Simulation summary

## potassium gallium hydride in Pnma, conduction electrons
HSE06+SOC results
maximum power factor per unit relaxation time (PF/τ) at room temperature: 22 ×10¹⁰ W/(m K² s)
maximum power factor per unit relaxation time (PF/τ) at 600 K: 42 ×10¹⁰ W/(m K² s)
maximum power factor per unit relaxation time (PF/τ) at 900 K: 54 ×10¹⁰ W/(m K² s)

## scandium vanadate in Cmcm, conduction electrons
r²SCAN+SOC results
maximum PF/τ at room temperature with a Seebeck coefficient of at least 100 μV/K in magnitude: 5.1 ×10¹⁰ W/(m K² s)